Simulation summary

cubic AlCuNi (F-43m, no. 216), at the lattice parameters of PtCuAl by PBE → avg. NN distance r_NN 2.541 Å, average Ni-site bond length (8 nearest neighbors) 2.541 Å
trigonal Nb2TiHf3N6 (P-3m1, no. 164), (0001) plane strained biaxially by +1.5%, remaining dimensions unchanged by r2SCAN → avg. NN distance r_NN 2.231 Å, smallest first-neighbour distance of nitrogen 2.217 Å, maximum first-shell bond length around nitrogen 2.287 Å
tetragonal Ti2CaSrO6 (P4/mmm, no. 123), at the lattice parameters of SrCaHf2O6 by PBE → avg. NN distance r_NN 2.224 Å, average Ti-site bond length (6 nearest neighbors) 2.066 Å
TiTaWMo (Cmm2), +1.6% biaxial strain in the (010) plane, other dimensions held by LDA → avg. NN distance r_NN 2.722 Å, smallest first-neighbour distance of tantalum 2.769 Å, maximum first-shell bond length around tantalum 2.791 Å
triclinic BiK2SbTe4 (P-1, no. 2), at the lattice parameters of Tl2BiSbTe4 by PBEsol → avg. NN distance r_NN 3.128 Å, average K-site bond length (6 nearest neighbors) 3.363 Å
WO2 (tungsten(IV) oxide), 2D sheet by PBEsol → avg. NN distance r_NN 2.032 Å, thickness excluding van der Waals radii 2.451 Å, cell parameter a 2.807 Å, average O-site bond length (3 nearest neighbors) 2.032 Å
Fe5Ni3 (C222), +2% biaxial strain in the (001) plane, other dimensions held by PBEsol → avg. NN distance r_NN 2.453 Å, smallest first-neighbour distance of nickel 2.434 Å, maximum first-shell bond length around nickel 2.546 Å
GeSnSe4, 2D sheet by PBE → avg. NN distance r_NN 2.625 Å, thickness excluding van der Waals radii 3.140 Å, cell parameter a 3.747 Å, b lattice parameter 6.503 Å, average Ge-site bond length (6 nearest neighbors) 2.613 Å
orthorhombic InScLaN3 (Imm2, no. 44), at the lattice parameters of YScInN3 by PBEsol → avg. NN distance r_NN 2.230 Å, average La-site bond length (6 nearest neighbors) 2.414 Å
ZrSiCSn (P3m1), on the lattice of GeSiCSn by PBEsol → avg. NN distance r_NN 2.155 Å, mean radius of the first coordination shell around the zirconium site 2.530 Å
trigonal Bi2Ba2Te5 (P-3m1, no. 164), at the lattice parameters of Pb2Bi2Te5 by rVV10 → avg. NN distance r_NN 3.208 Å, average Ba-site bond length (3 nearest neighbors) 3.276 Å
MoWO6 (P4mm), -2.4% uniaxial strain along [110] by PBE (remark: doubtful: the cells may differ in a second way, such as a distortion that only some of them made, so their differences needn't come from the stated change) → avg. NN distance r_NN 1.804 Å, maximum first-shell bond length around oxygen 1.925 Å
HfZr4N5 (I4/m), +3.6% biaxial strain in the (100) plane, other dimensions held by PBE → avg. NN distance r_NN 2.289 Å, smallest first-neighbour distance of nitrogen 2.261 Å, maximum first-shell bond length around nitrogen 2.406 Å
trigonal Al2Ta3Ti3C4 (P-3m1, no. 164), (0001) plane strained biaxially by +2.4%, remaining dimensions unchanged by PBE → avg. NN distance r_NN 2.299 Å, smallest first-neighbour distance of tantalum 2.198 Å, maximum first-shell bond length around tantalum 2.258 Å
Cs2LiLaCl6 (P4/mmm), -3% biaxial strain in the (001) plane, other dimensions held by PBE → avg. NN distance r_NN 2.819 Å, smallest first-neighbour distance of cesium 3.680 Å, maximum first-shell bond length around cesium 3.835 Å
trigonal Ga4TeSe3 (P3m1, no. 156), under +1.5% shear between [1-100] and [0001] by PBE+D3(BJ) → avg. NN distance r_NN 2.492 Å, smallest first-neighbour distance of tellurium 2.620 Å, maximum first-shell bond length around tellurium 2.622 Å